Simulation summary

r2SCAN run on LaYZnAl [F-43m] finished: L* = 80, CIE 1976 a* coordinate = 1, color parameter b* = -4, C* (CIELAB color) = 4
r2SCAN run on Sc6InGa2 [Immm] finished: L* = 76, CIE 1976 a* coordinate = 2, color parameter b* = 5, C* (CIELAB color) = 6
r2SCAN run on ZrCu3Ge2 [C2/m] finished: L* = 77, CIE 1976 a* coordinate = 0.00, color parameter b* = 2, C* (CIELAB color) = 2
r2SCAN run on SrMg2Zn2Si2 [R-3m] finished: L* = 76, CIE 1976 a* coordinate = -5, color parameter b* = 0.00, C* (CIELAB color) = 5
r2SCAN run on CeIrSi [P213] finished: L* = 77, CIE 1976 a* coordinate = -1, color parameter b* = 5, C* (CIELAB color) = 5
r2SCAN run on Cu6Zn2Si [C2/m] finished: L* = 84, CIE 1976 a* coordinate = 5, color parameter b* = 10, C* (CIELAB color) = 11
r2SCAN run on Zr2Bi [C2/m] finished: L* = 77, CIE 1976 a* coordinate = 1, color parameter b* = -1, C* (CIELAB color) = 1
r2SCAN run on SrAgAu2Ga [I-4m2] finished: L* = 87, CIE 1976 a* coordinate = -1, color parameter b* = 6, C* (CIELAB color) = 6
r²SCAN+rVV10 run on Bi3OTe3 [P63/m] finished: L* = 81, CIE 1976 a* coordinate = 0.00, color parameter b* = -4, C* (CIELAB color) = 4
r2SCAN run on ScNi6Zn6 [Immm] finished: L* = 82, CIE 1976 a* coordinate = 4, color parameter b* = 6, C* (CIELAB color) = 8
r2SCAN run on V4Cr2Ga [R-3m] finished: L* = 79, CIE 1976 a* coordinate = -2, color parameter b* = 0.00, C* (CIELAB color) = 2
r2SCAN run on Pd9GaSn2 [P4/mmm] finished: L* = 85, CIE 1976 a* coordinate = 0.00, color parameter b* = 3, C* (CIELAB color) = 3
r2SCAN run on Zr2CuAl [P4/mmm] finished: L* = 79, CIE 1976 a* coordinate = 3, color parameter b* = 4, C* (CIELAB color) = 5
r2SCAN run on full-Heusler Ru2HfSn finished: L* = 77, CIE 1976 a* coordinate = -1, color parameter b* = 8, C* (CIELAB color) = 8
r2SCAN run on LuPt2Be [Cmcm] finished: L* = 78, CIE 1976 a* coordinate = 3, color parameter b* = 1, C* (CIELAB color) = 4
r2SCAN run on CaRhZnSi2 [I-4m2] finished: L* = 68, CIE 1976 a* coordinate = 6, color parameter b* = -2, C* (CIELAB color) = 6